First-principles data

Within r2SCAN molecular dynamics, the recoil ejection of O from the surface of alpha-cristobalite SiO₂ (101) (fluorine coverage: 4.9 atoms/nm²) (kick 25° from the outward normal at a random open azimuth to the O atom, which has 2 O-Si bonds to the surface and lies 1.42 Å below the highest atom, 1.63 nm² cell at 0 K, one trajectory after a recoil of 14.03 eV) is found to have a normal component of the O kinetic energy after 5.02 fs of 9.58 eV, a normal component of the O kinetic energy after 10.07 fs of 6.28 eV, a normal component of the O kinetic energy after 16.63 fs of 3.55 eV, a normal component of the O kinetic energy after 24.85 fs of 2.54 eV, a normal component of the O kinetic energy after 34.47 fs of 1.87 eV and a normal component of the O kinetic energy after 45.4 fs of 1.50 eV.
Within r2SCAN molecular dynamics, the recoil ejection of O from the surface of fluorinated α-Al2O3(0001), with 15.3 bridging F per nm² (23.24 eV O recoil perpendicular to and away from the surface, site 2.07 Å below the outermost atom, 4 O–Al surface bonds, cell area 1.37 nm², 0 K, one run) is found to have a normal component of the O kinetic energy after 3.28 fs of 20.50 eV, a normal component of the O kinetic energy after 6.98 fs of 13.19 eV, a normal component of the O kinetic energy after 11.73 fs of 5.72 eV, a normal component of the O kinetic energy after 19.69 fs of 2.34 eV, a normal component of the O kinetic energy after 29.88 fs of 1.41 eV and a normal component of the O kinetic energy after 43.42 fs of 0.94 eV.